Simulation summary

We ran DFT-r2SCAN on the (10-11) surface of TiNb3S6 (P6322) (ending in S over Nb, S, S, Nb, S, S, Nb, S and Ti and, on the other side, ending in S over Nb, S, S, Nb, S and Ti) and found that its mean surface energy is 1.51 J/m² and its mean tensile surface stress averaged over directions is 1.2 N/m.
We ran DFT-r2SCAN on a (0 0 1)-oriented GaZn$_{2}$AgS$_{4}$ surface (I$\bar{4}$2m, no. 121) (terminated by a half layer of Zn, with 2 S beneath, from the bulk band edges) and found that its ionization potential is 5.77 eV.
We ran DFT-r2SCAN on a (1 0 0)-oriented AlZn$_{3}$Au$_{4}$La$_{2}$ surface (P$\bar{4}$m2, no. 115) (LaAu$_{2}$ZnAl-terminated, with LaAu$_{2}$Zn$_{2}$ beneath and, on the other side, LaAu$_{2}$Zn$_{2}$-terminated, with LaAu$_{2}$ZnAl beneath) and found that its mean surface energy is 1.08 J/m² and its mean tensile surface stress averaged over directions is 0.9 N/m.
We ran DFT-r2SCAN on oxygen hopping between interstitial positions in Si (q=0) (remark: At the highest saddle the closed shell isn't the lowest electronic state) and found that its migration barrier (in all three dimensions) is 2.62 eV.